First-principles data

Si(NHSiH3)2(OH)-NHSiH3 + H2O2 (O-O intact) in aqueous solution, Si-N bond cleavage (silicon nitride cluster model), explicit solvation by 3 further H2O, 1 mol dm⁻³ etchant, by an associative mechanism; ωB97M-V/SMD//B3LYP-D4 (remark: this method missed its lab check); electronic energy of the reactant complex relative to the separated reactants -41.6 kJ/mol; electronic energy of the first transition state relative to the separated reactants (Si-O forms) 25.1 kJ/mol; electronic energy of the intermediate relative to the separated reactants (adduct) -38.8 kJ/mol; electronic energy of the second transition state relative to the separated reactants (Si-N breaks) -27.4 kJ/mol; electronic energy of the product complex relative to the separated reactants -55.2 kJ/mol
hydroxylated (-111) surface of monoclinic ZrO2 with 4.5 bridging OH groups per nm², C atom (bonded to H, 2 C and Mg; one of 5 alike) of intact adsorbed MgCp2, at a coverage of 0.75/nm²; PBEsol ΔSCF on r2SCAN+rVV10 geometries (remark: its lab check passed, but had no case like this; partly dissociated, with a bond stretched by over 18%; a bond of the surface opens); core-level C 1s binding energy (from the vacuum level of the adsorbate-free surface, calibrated to one measured line) 288.22 eV
surface reaction HCOOH* → CHOH* + O* over Ir(111) in the presence of 3.1 adsorbed acac groups per nm², 1.61 nm² cell, acac: acetylacetonate; RPBE//rev-vdW-DF2 (remark: the layer has a lower arrangement that the search missed; counts from the reactant's rearranged layer; the top may be too high, as its layer is in a higher form than the reactant's; the search may have missed a lower arrangement of the layer); energy of the transition state relative to the gas-phase reactant 2.77 eV
a-Al2O3-coated a-InGa3Zn2O8, Al atom (bonded to 4 O at 1.77 to 2.01 Å and 1 N at 2.01 Å; bonded to the added N; 0.1 Å into the amorphous InGa3Zn2O8 from the interface) at N on O's site with added H (charge 0; 1.0 Å into the amorphous InGa3Zn2O8 from the interface) in a stack; PBEsol ΔSCF on HSE06 geometries (remark: atoms' shifts narrowly missed their lab check; one small model of the interface; the frozen core made Al's shifts 12% off in test molecules); core-level Al 2p binding-energy shift (relative to the same atom without the defect) -0.09 eV; initial-state part of the Al 2p shift (relative to the same atom without the defect) -0.01 eV; final-state (screening) part of the Al 2p shift (relative to the same atom without the defect) -0.08 eV
substitutional Mg at a site 4.4 Å below the Ru(10-11) surface; rev-vdW-DF2 (remark: this method missed its lab check on pure metals); substitution energy (Mg taken from solid Mg, Ru returned to solid Ru) 0.62 eV
baddeleyite-type HfO2, (Cu_{i}–In_{Hf}) defect complex, charge -1, spin 1/2, about C1 symmetry, nucleus: Cu with 3 O at 1.96 to 2.27 Å, 1 In at 2.58 Å and 3 Hf at 2.58 to 2.76 Å, part of the defect and with the most spin; HSE06 hybrid DFT (remark: transition-metal guests' couplings missed their lab check; this charge is never the stable one); principal ⁶³Cu hyperfine value (smallest in size) 1971 MHz; principal ⁶³Cu hyperfine value (middle in size) 2015 MHz; principal ⁶³Cu hyperfine value (largest in size) 2126 MHz; core-polarization part of the isotropic ⁶³Cu hyperfine coupling 8.56 MHz
amorphous In-Ga-Zn oxide (In:Ga:Zn = 3:2:1), O atom (bonded to 3 Ga and 1 Zn at 1.89 to 2.35 Å), defect-free, quenched sample 4; r2SCAN meta-GGA (remark: such values missed their lab check; a learned potential made the glass); quadrupole coupling C_Q of ¹⁷O 4.29 MHz; field-gradient asymmetry η 0.26
4H-SiC [P63mc], As on Si's site next to Ti on Si's site, 4H polytype, charge 0, spin 1/2, on the hexagonal site of Si and the quasi-cubic site of Si, about Cs symmetry; r2SCAN on HSE06 geometries; net spin on all the As atoms 0.03 electrons; net spin on all the C atoms 0.12 electrons; net spin on all the Si atoms 0.12 electrons; net spin on all the Ti atoms 0.73 electrons
additional C atom in a-Mo2C, in one cell, at the highest saddle of the easiest endless path, with nearby atoms C 1.41, Mo 2.02, Mo 2.11, Mo 2.22, Mo 2.32, Mo 2.46 Å away; r2SCAN meta-GGA (remark: a learned potential made the glass; no mode is imaginary here, as the unstable one also moves the host); vibrational frequency of C in the fixed host (lowest of three modes) 361 cm⁻¹; vibrational frequency of C in the fixed host (middle of three modes) 573 cm⁻¹; vibrational frequency of C in the fixed host (highest of three modes) 986 cm⁻¹
β-Si3N4(0001) (6.0 NH2/nm², 6.0 NH/nm²), C atom (in a molecule with no bond to the surface; bonded to 3 H and C) of intact adsorbed Si(nPr)(OMe)3, at a coverage of 0.67/nm²; HSE06 ΔSCF on r2SCAN+rVV10 geometries (remark: not checked against measurements); core-level C 1s binding-energy shift (relative to C bonded to 3 H and C in gaseous Si(nPr)(OMe)3) -1.06 eV
trigonal Ta2C (tantalum carbide) [P-3m1, #164], V_Ta–Cl complex; r2SCAN meta-GGA (remark: not checked against measurements; the lowest interstitial has a host atom off its site, which may take a high barrier to reach; in the undisturbed crystal it would dissolve less, bind to vacancies more strongly and perhaps move faster); log10 of the vacancies per host atom needed to trap half of the Cl (100 °C) -80.4; log10 of the vacancies per host atom needed to trap half of the Cl (400 °C) -44.3; log10 of the vacancies per host atom needed to trap half of the Cl (800 °C) -27.6
orthorhombic Mo2C (molybdenum carbide) [Pbcn, #60], tantalum hopping between interstitial positions, setting with a shortest and b longest; PBEsol on r2SCAN geometries (remark: not checked against measurements); migration barrier (in all three dimensions) 1.84 eV; solution energy at the highest saddle (against bulk Ta) 6.91 eV; energy of the true interstitial above the lowest form, where it takes a host atom's site 0.82 eV; migration barrier as a true interstitial, never resting on a host atom's site 1.05 eV